{"compound": "Li2YCu2As2", "space_group": "R-3m", "method": "PBEsol", "ρ_calc [g/cc]": 5.87, "total DOS at the Fermi energy [per eV per atom]": 0.17}
{"compound": "Bi1 Br1 I2", "space_group": "C2/m", "method": "r2SCAN+rVV10", "magnetic moment [μ_B/atom]": 0.00}
{"compound": "Cl2 O1 Pd2", "space_group": "I4₁/amd", "method": "HSE06", "calculated direct gap Eg^dir [eV]": 2.75, "ρ_calc [g/cc]": 4.93, "energy above the lowest-energy combination of other phases [meV atom⁻¹]": 4}
{"compound": "Li2AuAlAs2", "space_group": "Ibam", "system": "gap: HSE06, wavelength: 589, thickness: 500", "method": "r2SCAN+rVV10", "calculated Kane energy EP of the lowest direct interband transition [eV]": 2.97}
{"compound": "Al1 As4 Cu1 Si2", "space_group": "Pc", "method": "HSE06", "magnetic moment [μ_B/atom]": 0.00}
{"compound": "Ca2 Ga3 Zn1", "space_group": "P6/mmm", "method": "r²SCAN", "formation energy [eV per atom]": -0.53}
{"compound": "B3 C1 Sc4", "space_group": "R3̄m", "method": "r²SCAN", "average volume per atom [Å3/atom]": 13.7}
{"compound": "As1 P1", "space_group": "C2/m", "method": "r2SCAN+rVV10", "ρ_calc [g/cc]": 4.08, "energy above the lowest-energy combination of other phases [meV atom⁻¹]": 25, "cohesive energy Ec [eV per atom]": 3.28}